Computed values

Compound  Symmetry  System  Method  Remark  Result
Ca3Ge2As4  P2_1/c, monoclinic  p-type carriers  r2SCAN+SOC  The undoped crystal's own electrons and holes change the coefficient by 10 μV/K or more up to 10¹⁸ per cm³ at 900 K, and the second set's often at heavier doping and lower temperature too. Those values hang on the gap, and on giving electrons and holes the same relaxation time. r2SCAN usually makes a gap too narrow. In the DFT code and without spin-orbit coupling, HSE06 gives these bands a gap of 1.22 eV  highest power factor over relaxation time (with a coefficient of at least 100 microvolt per K, 600 K) 7.0 ×10¹⁰ W/(m K² s)
samarium orthoarsenate (SmAsO4)  I4_1/amd, tetragonal  conduction electrons  r2SCAN+SOC  -  highest power factor over relaxation time (300 K) 2.8 ×10¹⁰ W/(m K² s); highest power factor over relaxation time (600 K) 8.7 ×10¹⁰ W/(m K² s); highest power factor over relaxation time (900 K) 20 ×10¹⁰ W/(m K² s)
InBiTe3  P2_1/m, monoclinic  conduction electrons  r2SCAN+SOC  The undoped crystal's own electrons and holes change the coefficient by 10 μV/K or more up to 10¹⁸ per cm³ at 300 K, up to 10¹⁹ at 600 K and up to 10²⁰ at 900 K, and the second set's often at heavier doping and lower temperature too. Those values hang on the gap, and on giving electrons and holes the same relaxation time. r2SCAN usually makes a gap too narrow. HSE06 gives these bands a gap of 0.24 eV  highest power factor over relaxation time (300 K) 4.1 ×10¹⁰ W/(m K² s); highest power factor over relaxation time (600 K) 7.7 ×10¹⁰ W/(m K² s); highest power factor over relaxation time (900 K) 9.5 ×10¹⁰ W/(m K² s)
NaGe3P3  Pmc21  electrons  HSE06+SOC  -  highest power factor over relaxation time (300 K) 22 ×10¹⁰ W/(m K² s); highest power factor over relaxation time (600 K) 55 ×10¹⁰ W/(m K² s); highest power factor over relaxation time (900 K) 82 ×10¹⁰ W/(m K² s)
LaKGeS4  P2_1, monoclinic  p-type carriers  r2SCAN+SOC  -  highest power factor over relaxation time (300 K) 12 ×10¹⁰ W/(m K² s); highest power factor over relaxation time (600 K) 19 ×10¹⁰ W/(m K² s); highest power factor over relaxation time (900 K) 23 ×10¹⁰ W/(m K² s)
Rb2SrSe2O8  R-3m, rhombohedral  conduction electrons  HSE06+SOC  -  highest power factor over relaxation time (300 K) 2.9 ×10¹⁰ W/(m K² s); highest power factor over relaxation time (600 K) 7.8 ×10¹⁰ W/(m K² s); highest power factor over relaxation time (900 K) 14 ×10¹⁰ W/(m K² s)
As2SeS2  P2_1/c, monoclinic  conduction electrons  r2SCAN+SOC  -  highest power factor over relaxation time (300 K) 4.3 ×10¹⁰ W/(m K² s); highest power factor over relaxation time (600 K) 11 ×10¹⁰ W/(m K² s); highest power factor over relaxation time (900 K) 17 ×10¹⁰ W/(m K² s)
ZnCa3O4  Pmn2_1, orthorhombic  p-type carriers  HSE06+SOC  -  highest power factor over relaxation time (300 K) 30 ×10¹⁰ W/(m K² s); highest power factor over relaxation time (600 K) 41 ×10¹⁰ W/(m K² s); highest power factor over relaxation time (900 K) 46 ×10¹⁰ W/(m K² s)
SnCdCu2Se2S2  Fmm2, orthorhombic  conduction electrons  HSE06+SOC  -  highest power factor over relaxation time (with a coefficient of at least 100 microvolt per K, 900 K) 6.8 ×10¹⁰ W/(m K² s)
ordered InSb0.5P0.5  I-42d, tetragonal  conduction electrons  HSE06+SOC  -  highest power factor over relaxation time (with a coefficient of at least 100 microvolt per K, 900 K) 4.5 ×10¹⁰ W/(m K² s)
Y6UO12  R-3  holes  HSE06+SOC  The holes are so heavy that they may hop rather than move in bands, which the calculation assumes  highest power factor over relaxation time (300 K) 18 ×10¹⁰ W/(m K² s); highest power factor over relaxation time (600 K) 19 ×10¹⁰ W/(m K² s); highest power factor over relaxation time (900 K) 19 ×10¹⁰ W/(m K² s)
Al2GeTe  I-42d, tetragonal  p-type carriers  r2SCAN+SOC  -  highest power factor over relaxation time (with a coefficient of at least 100 microvolt per K, 300 K) 9.2 ×10¹⁰ W/(m K² s)
BaAs2O6  P-31m, trigonal  p-type carriers  HSE06+SOC  -  highest power factor over relaxation time (300 K) 25 ×10¹⁰ W/(m K² s); highest power factor over relaxation time (600 K) 30 ×10¹⁰ W/(m K² s); highest power factor over relaxation time (900 K) 30 ×10¹⁰ W/(m K² s)
chalcopyrite MgSiAs2  I-42d  electrons  HSE06+SOC  -  highest power factor over relaxation time (300 K) 6.5 ×10¹⁰ W/(m K² s); highest power factor over relaxation time (600 K) 23 ×10¹⁰ W/(m K² s); highest power factor over relaxation time (900 K) 51 ×10¹⁰ W/(m K² s)
Mg6Bi2AsN  Fm-3m  holes  r2SCAN+SOC  The undoped crystal's own electrons and holes change the coefficient by 10 μV/K or more up to 10¹⁸ per cm³ at 600 K and up to 10¹⁹ at 900 K, and the second set's often at heavier doping and lower temperature too. Those values, of which some even have their sign reversed, hang on the gap, and on giving electrons and holes the same relaxation time. r2SCAN usually makes a gap too narrow. HSE06 gives these bands a gap of 0.39 eV  highest power factor over relaxation time (300 K) 11 ×10¹⁰ W/(m K² s); highest power factor over relaxation time (600 K) 31 ×10¹⁰ W/(m K² s); highest power factor over relaxation time (900 K) 46 ×10¹⁰ W/(m K² s)
B8 magnesium telluride  -  p-type carriers  r2SCAN+SOC  The undoped crystal's own electrons and holes change the coefficient by 10 μV/K or more up to 10¹⁸ per cm³ at 900 K, and the second set's often at heavier doping and lower temperature too. Those values hang on the gap, and on giving electrons and holes the same relaxation time. r2SCAN usually makes a gap too narrow. HSE06 gives these bands a gap of 1.24 eV  highest power factor over relaxation time (with a coefficient of at least 100 microvolt per K, 300 K) 6.0 ×10¹⁰ W/(m K² s)